{"compound": "rhombohedral HgCd3S2Se2", "space_group": "No. 160", "system": "(11-20) slab, 6.3 Å thick film", "method": "HSE12", "remark": "doubtful: it includes the strain energy of another functional's geometry", "surface energy σ [J m-2]": 0.34}
{"compound": "tetragonal Pt2Co", "space_group": "No. 139", "system": "(110) slab, 3.8 Å thick film", "method": "HSE06 hybrid DFT", "remark": "doubtful: it includes the strain energy of another functional's geometry", "surface energy σ [J m-2]": 2.12}
{"compound": "orthorhombic GaInAs2", "space_group": "No. 38", "system": "(010) slab, 8.2 Å thick film", "method": "HSE06 hybrid DFT", "remark": "doubtful: it includes the strain energy of another functional's geometry", "surface energy σ [J m-2]": 0.34}
{"compound": "tetragonal ZnAcPO", "space_group": "No. 129", "system": "(100) slab, 14.3 Å thick film", "method": "SevenNet-l3i5 (machine-learned potential)", "surface energy σ [J m-2]": 0.81}
{"compound": "tetragonal Ni2Zr2Sb", "space_group": "No. 127", "system": "(100) slab, 10.2 Å thick film", "method": "r2SCAN meta-GGA", "surface energy σ [J m-2]": 1.75}
{"compound": "orthorhombic SnAg5", "space_group": "No. 65", "system": "(100) slab, 6.3 Å thick film", "method": "r2SCAN meta-GGA", "surface energy σ [J m-2]": 0.89}
{"compound": "Ba2InO3Br", "space_group": "P4/nmm", "system": "(100) surface, 10.6 Å film", "method": "r2SCAN+D3(BJ)+SOC", "remark": "doubtful: it includes the strain energy of another functional's geometry", "surface energy σ [J m-2]": 0.88}
{"compound": "Ta3W4Mo", "space_group": "P4/mmm", "system": "(110) surface, 11.3 Å film", "method": "r2SCAN meta-GGA", "surface energy σ [J m-2]": 3.21}
{"compound": "monoclinic BiAgBaTe3", "space_group": "No. 11", "system": "(010) slab, 4.5 Å thick film", "method": "r2SCAN meta-GGA", "surface energy σ [J m-2]": 0.34}
{"compound": "trigonal ZnCd5Te6", "space_group": "No. 157", "system": "(10-10) slab, 20.4 Å thick film", "method": "MACE-MPA-0 (machine-learned potential)", "surface energy σ [J m-2]": 0.15}
{"compound": "tetragonal In3Ti", "space_group": "No. 139", "system": "(100) slab, 8.3 Å thick film", "method": "HSE06 hybrid DFT", "remark": "doubtful: it includes the strain energy of another functional's geometry", "surface energy σ [J m-2]": 1.10}
{"compound": "Ca2CuGe2", "space_group": "C2/m", "system": "(010) surface, 4.3 Å film", "method": "PET-OMAD-S (machine-learned potential)", "surface energy σ [J m-2]": 0.94}
{"compound": "Ag2GeSTe2", "space_group": "Cmc21", "system": "(100) surface, 19.5 Å film", "method": "PET-OMat-S (machine-learned potential)", "surface energy σ [J m-2]": 0.07}
{"compound": "GaAlP2", "space_group": "P2/m", "system": "(001) surface, 6.5 Å film", "method": "r2SCAN meta-GGA", "surface energy σ [J m-2]": 0.70}
{"compound": "tetragonal UNa4O5", "space_group": "No. 87", "system": "(001) slab, 6.9 Å thick film", "method": "r2SCAN meta-GGA", "surface energy σ [J m-2]": 0.60}
{"compound": "monoclinic FeMnS3", "space_group": "No. 11", "system": "(110) slab, 11.2 Å thick film", "method": "r2SCAN meta-GGA", "remark": "doubtful", "surface energy σ [J m-2]": 0.97}
{"compound": "FeB-type TiB", "system": "(110) slab, 5.4 Å thick film", "method": "r2SCAN meta-GGA", "surface energy σ [J m-2]": 3.29}
{"compound": "tetragonal Pb8Te", "space_group": "No. 139", "system": "(001) slab, 7.5 Å thick film", "method": "r2SCAN meta-GGA", "surface energy σ [J m-2]": 0.33}
{"compound": "tetragonal Au4MnHf", "space_group": "No. 123", "system": "(101) slab, 9.6 Å thick film", "method": "BLYP", "remark": "doubtful: it includes the strain energy of another functional's geometry", "surface energy σ [J m-2]": 1.22}
{"compound": "hexagonal Sc3O", "space_group": "No. 182", "system": "(11-20) slab, 5.6 Å thick film", "method": "HSE12s", "remark": "doubtful: it includes the strain energy of another functional's geometry", "surface energy σ [J m-2]": 1.50}
{"compound": "hexagonal ZrY2Mg6", "space_group": "No. 191", "system": "(11-20) slab, 8.9 Å thick film", "method": "HSE06 hybrid DFT", "remark": "doubtful: it includes the strain energy of another functional's geometry", "surface energy σ [J m-2]": 0.98}
{"compound": "rhombohedral Pd2Te3", "space_group": "No. 148", "system": "(11-20) slab, 10.6 Å thick film", "method": "r2SCAN meta-GGA", "surface energy σ [J m-2]": 0.38}
{"compound": "monoclinic Zr2Y3CaN6", "space_group": "No. 12", "system": "(100) slab, 21.3 Å thick film", "method": "r2SCAN meta-GGA", "surface energy σ [J m-2]": 1.32}
{"compound": "orthorhombic Au3Zr", "space_group": "No. 59", "system": "(100) slab, 4.8 Å thick film", "method": "r2SCAN meta-GGA", "surface energy σ [J m-2]": 1.14}